gaseous CFI, name: fluoroiodomethylene by G0W0@ωB97X-D3(BJ)//ωB97X-D3(BJ) (remark: not checked against measurements) -> binding energy of occupied level 6 counted down from the HOMO, degenerate levels counted once 21.5 eV, binding energy of occupied level 7 counted down from the HOMO, degenerate levels counted once 23.4 eV, binding energy of occupied level 8 counted down from the HOMO, degenerate levels counted once 40.2 eV